Computed values

Cu<sub>3</sub>AgTiTe<sub>4</sub> (#23) by HSE06 -> density 6.234 g/cm³, mean distance to the nearest neighbour 2.592 Å, lattice constant a 6.029 Å, lattice constant b 6.289 Å, lattice constant c 12.04 Å, mean distance from Cu to its 4 nearest neighbours 2.609 Å
C40 VSi2 (P6222), (11-20) surface, 9.8 Å film by r2SCAN+D3(BJ) -> surface energy 2.84 J/m2
LaScNi2Si2 (P-3m1), (11-20) surface, 6.2 Å film by r2SCAN -> work function 3.75 eV
YTa<sub>2</sub>N<sub>4</sub> (#63), neutral interstitial carbon, cell size N<sub>atoms</sub> = 42 by BLYP -> density of states within about 0.4 eV of the Fermi level 0.031 states/eV per atom
ordered Hg<sub>0.5</sub>Zn<sub>0.5</sub>Te (#122) by SCAN+rVV10 -> formation energy -0.29 eV/atom
Ni<sub>3</sub>AsS (#26), (010) slab, 12.9 Å thick film by PET-OMat-S (machine-learned potential) -> surface energy 0.57 J/m2
BaPd<sub>2</sub>Al (#166) by AM05 -> density of states within about 0.4 eV of the Fermi level 0.467 states/eV per atom
Ru<sub>2</sub>B<sub>3</sub> (#194), iron atom occupying a ruthenium lattice site, substitution level 1/16 by PBEsol -> density of states within about 0.4 eV of the Fermi level 0.233 states/eV per atom